First-principles data

r2SCAN+rVV10 predicts that the (100) facet of cubic YO (Fm-3m) has a γ_surf of 0.99 J m⁻². DFT (PBEsol) predicts that the (11-21) facet of hexagonal PdMgLa (P-62m) has a γ_surf of 0.99 J m⁻².